Simulation summary

CuAu-type NiPt, (1 1 0) facet, 9.5 Å thin film by WC -> density of states within about 0.2 eV of the Fermi level 1.537 states/eV per atom, spin polarisation near the Fermi level -54.61 %, largest spin moment on one atom 0.843 μB
C5Ge3Pb2Si4Sn2 (space group Pm, No. 6) by optB86b-vdW -> density of states within about 0.4 eV of the Fermi level 0.191 states/eV per atom